At the DFT (PBE) level, HfVTi2O8 (space group #89) shows a maximum spin magnetic moment on a single atom of 1.048 μB.